First-principles data

formula; system; functional; remark; result
gaseous PtI; name: platinum monoiodide; CCSD(T)//ωB97X-D3(BJ); "not checked against measurements; includes a large, rough spin-orbit shift; probably a little low, as the bonds to iodine come out too short"; "VEA 2.40 eV; vertical electron detachment energy of the anion 2.43 eV"
gaseous MoI4; name: molybdenum tetraiodide; PBE0-D3(BJ)//ωB97X-D3(BJ); "not checked against measurements; probably a little low, as the bonds to iodine come out too short"; "VEA 2.40 eV; vertical electron detachment energy of the anion 3.29 eV"
gaseous Ni(NH2)2; name: diamidonickel; B2GP-PLYP-D3(BJ)//ωB97X-D3(BJ); "not checked against measurements; spin-contaminated"; VEA 0.84 eV
gaseous H2CS; name: thioformaldehyde; CCSD(T)//ωB97X-D3(BJ); not checked against measurements; "VEA 0.18 eV; EA_ad 0.46 eV; vertical electron detachment energy of the anion 0.53 eV"
gaseous AsH2I; name: iodoarsine; ωB97M-V//ωB97X-D3(BJ); "not checked against measurements; probably a little low, as the bonds to iodine come out too short"; "VEA 0.20 eV; vertical electron detachment energy of the anion 2.32 eV"
gaseous CrO2F; name: fluorodioxochromium; ωB97M-V//ωB97X-D3(BJ); "not checked against measurements; the double hybrid and the other functionals disagree"; "VEA 2.83 eV; EA_ad 3.29 eV"
gaseous CoCp(CO); name: carbonyl(cyclopentadienyl)cobalt; ωB97M-V//ωB97X-D3(BJ); "not checked against measurements; the double hybrid and the other functionals disagree; spin-contaminated; an electronic state is unsure"; VEA 0.36 eV
gaseous NiClBr; name: bromochloronickel; ωB97M-V//ωB97X-D3(BJ); "not checked against measurements; not a one-electron transition, so may not be a spectrum's first strong band"; "VEA 2.99 eV; vertical electron detachment energy of the anion 3.17 eV"
gaseous ScCl2; name: scandium dichloride; CCSD(T)//ωB97X-D3(BJ); "not checked against measurements; spin-contaminated; not a one-electron transition, so may not be a spectrum's first strong band"; "VEA 1.76 eV; vertical electron detachment energy of the anion 1.75 eV"
gaseous SiHBr; name: bromosilylene; r2SCAN-D4//ωB97X-D3(BJ); not checked against measurements; "VEA 1.31 eV; EA_ad 1.50 eV; vertical electron detachment energy of the anion 1.62 eV"
gaseous GeOI; name: iodooxogermanium; ωB97M-V//ωB97X-D3(BJ); "not checked against measurements; probably a little low, as the bonds to iodine come out too short"; "VEA 3.08 eV; vertical electron detachment energy of the anion 3.70 eV"
gaseous WS; name: tungsten monosulfide; B2GP-PLYP-D3(BJ)//ωB97X-D3(BJ); "not checked against measurements; a ground state's spin is unsure; spin-contaminated"; "VEA 1.28 eV; EA_ad 1.39 eV; vertical electron detachment energy of the anion 1.55 eV"
gaseous CoI(CO); name: carbonyliodocobalt; PBE0-D3(BJ)//ωB97X-D3(BJ); "not checked against measurements; probably a little low, as the bonds to iodine come out too short"; "VEA 1.45 eV; vertical electron detachment energy of the anion 1.94 eV"
gaseous CdO; name: cadmium monoxide; B2GP-PLYP-D3(BJ)//ωB97X-D3(BJ); "not checked against measurements; not a one-electron transition, so may not be a spectrum's first strong band; the neutral has a lower form"; VEA 2.03 eV
gaseous SiBr2; name: dibromosilylene; PBE0-D3(BJ)//ωB97X-D3(BJ); not checked against measurements; "VEA 1.28 eV; EA_ad 1.55 eV; vertical electron detachment energy of the anion 1.74 eV"
gaseous IrHF; name: fluorohydridoiridium; B2GP-PLYP-D3(BJ)//ωB97X-D3(BJ); "not checked against measurements; a ground state's spin is unsure; not a one-electron transition, so may not be a spectrum's first strong band"; VEA 1.63 eV
gaseous AlF2I; name: difluoroiodoaluminium; B2GP-PLYP-D3(BJ)//ωB97X-D3(BJ); not checked against measurements; "VEA 0.19 eV; EA_ad 1.24 eV; vertical electron detachment energy of the anion 2.40 eV"
gaseous RhCl3; name: rhodium trichloride; CCSD(T)//ωB97X-D3(BJ); "not checked against measurements; a ground state's spin is unsure; spin-contaminated"; VEA 2.99 eV
gaseous VO2F; name: fluorodioxovanadium; CCSD(T)//ωB97X-D3(BJ); not checked against measurements; "VEA 2.24 eV; EA_ad 2.67 eV"
gaseous GeCl3I; name: trichloroiodogermane; ωB97M-V//ωB97X-D3(BJ); "not checked against measurements; probably a little low, as the bonds to iodine come out too short"; "VEA 1.04 eV; vertical electron detachment energy of the anion 3.44 eV"
gaseous GaClI2; name: chlorodiiodogallium; r2SCAN-D4//ωB97X-D3(BJ); "not checked against measurements; probably a little low, as the bonds to iodine come out too short"; "VEA 0.90 eV; vertical electron detachment energy of the anion 3.09 eV"
gaseous BI; name: boron monoiodide; B2GP-PLYP-D3(BJ)//ωB97X-D3(BJ); not checked against measurements; "VEA 0.36 eV; EA_ad 0.59 eV; vertical electron detachment energy of the anion 0.83 eV"
gaseous InI2; name: indium diiodide; CCSD(T)//ωB97X-D3(BJ); "not checked against measurements; probably a little low, as the bonds to iodine come out too short"; "VEA 2.63 eV; vertical electron detachment energy of the anion 3.49 eV"
gaseous Mo(NtBu)2Cl2; name: bis(tert-butylimido)dichloromolybdenum; B2GP-PLYP-D3(BJ)//ωB97X-D3(BJ); not checked against measurements; "VEA 0.55 eV; EA_ad 1.29 eV; vertical electron detachment energy of the anion 1.75 eV"